Calculated properties

- Mg2VO4 (Fd-3m), Cu substituting for Mg, 1 in 8: hybrid DFT (HSE06) (remark: doubtful) M_tot per cell 3 μ_B, maximum spin magnetic moment on a single atom 0.948 μ_B
- LaInO₃ (P2₁/m), neutral La vacancy defect, supercell of 30 atoms: DFT (r2SCAN) M_tot per cell 3 μ_B, maximum spin magnetic moment on a single atom 0.695 μ_B
- Mg₃HgZn₂Te₆ (P3m1), Tl incorporated on the Hg sublattice, site fraction 1/4: optB88-vdW (remark: doubtful: the moment doesn't fit the electron count, so bands are partly filled on this k-mesh) M_tot per cell 0.767 μ_B, maximum spin magnetic moment on a single atom 0.110 μ_B
- K2CdSn (Cmcm), neutral Sn interstitial, 32-atom cell: vdW-DF2 M_tot per cell 0.000 μ_B, maximum spin magnetic moment on a single atom 0.000 μ_B
- Ca₂Al₂O₅ (Ima2), Co incorporated on the Al sublattice (4-fold site), site fraction 1/8: r2SCAN+rVV10 M_tot per cell 4 μ_B, maximum spin magnetic moment on a single atom 2.804 μ_B
- RbAuTe (P6₃/mmc), As incorporated on the Te sublattice, site fraction 1/8: B1WC (remark: doubtful) M_tot per cell 0.472 μ_B, maximum spin magnetic moment on a single atom 0.057 μ_B
- Zn₃Ta₂O₈ (C2/c), Bi incorporated on the Zn sublattice (site 1 of 2), site fraction 1/6: DFT (r2SCAN) M_tot per cell 1 μ_B, maximum spin magnetic moment on a single atom 0.168 μ_B
- In₂Ga₂P₃Sb (P1), Zn incorporated on the Ga sublattice (site 2 of 2), site fraction 1/8: r2SCAN+D3(BJ)-ATM (remark: doubtful) M_tot per cell 0.448 μ_B, maximum spin magnetic moment on a single atom 0.054 μ_B
- PbGaBO₄ (Pnma), neutral B vacancy defect, supercell of 28 atoms: DFT-PBEsol M_tot per cell 2.995 μ_B, maximum spin magnetic moment on a single atom 0.622 μ_B
- h-YInO₃, Gd incorporated on the Y sublattice (site 2 of 2), site fraction 1/6: r2SCAN+SOC M_tot per cell 6.975 μ_B, maximum spin magnetic moment on a single atom 6.728 μ_B, maximum magnitude of the site-projected orbital moment 0.003 μ_B
- CuSiO₃ (Pmma), Sn incorporated on the Si sublattice, 25% Sn substitution: GAM (remark: not the ground state) M_tot per cell 4 μ_B, maximum spin magnetic moment on a single atom 0.588 μ_B
- MgAl₁₀O₁₆ (R3m), N incorporated on the O sublattice (site 1 of 8), site fraction 1/16: DFT (r2SCAN) M_tot per cell 0.998 μ_B
- MgMn₂P₂O₈F₂ (P1̄), neutral Mn vacancy defect (site 1 of 2), supercell of 30 atoms: r2SCAN+rVV10 M_tot per cell 3 μ_B, maximum spin magnetic moment on a single atom 2.632 μ_B
- ZnC₄H₂O₄ (C2/c), P incorporated on the C sublattice (next to 1 H), 6.25% P substitution: DFT-PBEsol M_tot per cell 1 μ_B, maximum spin magnetic moment on a single atom 0.135 μ_B
- In6AlSb7 (Cm), Pb substituting for In (site 4 of 6), 1 in 18: r2SCAN+rVV10 (remark: doubtful) M_tot per cell 0.257 μ_B, maximum spin magnetic moment on a single atom 0.028 μ_B
- Na₂BeGeSe₄ (I4̄), neutral antisite Se on the Na sublattice (site 2 of 2), supercell of 32 atoms: DFT (LDA) (remark: doubtful: the moment doesn't fit the electron count, so bands are partly filled on this k-mesh) M_tot per cell 0.686 μ_B, maximum spin magnetic moment on a single atom 0.209 μ_B
- alpha-V₂O₅ (Pmmn), Mg incorporated on the vanadium sublattice, 25% Mg substitution: r2SCAN+D3(BJ) M_tot per cell 1 μ_B, maximum spin magnetic moment on a single atom 0.386 μ_B
- A15 Mo3Sn (Pm-3n), Mn substituting for Mo, 1 in 24: HSEsol (remark: doubtful) M_tot per cell 3.204 μ_B
- HCrO₂ (Cc), neutral Cr vacancy defect, supercell of 32 atoms: DFT-PBEsol (remark: doubtful: the moment doesn't fit the electron count, so bands are partly filled on this k-mesh) M_tot per cell 1.41 μ_B, maximum spin magnetic moment on a single atom 2.257 μ_B
- LaTaO4 (Cmc21), Mo substituting for La, 1 in 4: WC M_tot per cell 3 μ_B, maximum spin magnetic moment on a single atom 2.380 μ_B
- Sc₄C₃ (I4̄3d), Br incorporated on the C sublattice, site fraction 1/12: N12 (remark: doubtful: a missing or small moment may come from starting with too little spin, or none) M_tot per cell 0.034 μ_B, maximum spin magnetic moment on a single atom 0.002 μ_B
- AgCuHgSiSe₄ (I4̄), Bi incorporated on the Hg sublattice, site fraction 1/4: DFT (r2SCAN) (remark: doubtful: the moment doesn't fit the electron count, so bands are partly filled on this k-mesh) M_tot per cell 0.544 μ_B, maximum spin magnetic moment on a single atom 0.194 μ_B
- CdAs₂ (I4₁22), Re incorporated on the Cd sublattice, site fraction 1/8: DFT (LDA) (remark: doubtful: the moment doesn't fit the electron count, so bands are partly filled on this k-mesh) M_tot per cell 0.551 μ_B, maximum spin magnetic moment on a single atom 0.296 μ_B
- MgO₂ (Pa3̄), Al incorporated on the Mg sublattice, site fraction 1/16: DFT-PBEsol M_tot per cell 1 μ_B, maximum spin magnetic moment on a single atom 0.065 μ_B
- InAl3P4 (R3m), Ti substituting for In, 1 in 4: DFT (r2SCAN) M_tot per cell 1 μ_B, maximum spin magnetic moment on a single atom 0.741 μ_B
- BaTiAs₂O₈ (C2/m), neutral antisite Ti on the As sublattice, supercell of 36 atoms: HLE16 M_tot per cell 1.001 μ_B, maximum spin magnetic moment on a single atom 0.168 μ_B
- alpha-PbO, Lu incorporated on the Pb sublattice, site fraction 1/16: optB88-vdW M_tot per cell 0.999 μ_B, maximum spin magnetic moment on a single atom 0.135 μ_B
- MgCd2Se3 (Cm), P substituting for Se (site 2 of 6), 1 in 12: r2SCAN+rVV10 (remark: doubtful: the moment doesn't fit the electron count, so bands are partly filled on this k-mesh) M_tot per cell 0.770 μ_B, maximum spin magnetic moment on a single atom 0.276 μ_B
- LuBi2O4I (P4/mmm), Cd substituting for Lu, 1 in 4: hybrid DFT (HSE06) (remark: doubtful) M_tot per cell 0.000 μ_B, maximum spin magnetic moment on a single atom 0.000 μ_B
- CuTiO₃ (P1̄), neutral Ti vacancy defect, supercell of 30 atoms: DFT (r2SCAN) M_tot per cell 0.000 μ_B, maximum spin magnetic moment on a single atom 0.633 μ_B
- kesterite Cu2ZnSnSe4 (I-4), As substituting for Sn, 1 in 5: DFT (LDA) (remark: doubtful) M_tot per cell 0.000 μ_B, maximum spin magnetic moment on a single atom 0.000 μ_B
- Mn₂InTaO₆ (R3), N incorporated on the O sublattice (site 1 of 2), site fraction 1/24: DFT (r2SCAN) M_tot per cell 1 μ_B, maximum spin magnetic moment on a single atom 4.304 μ_B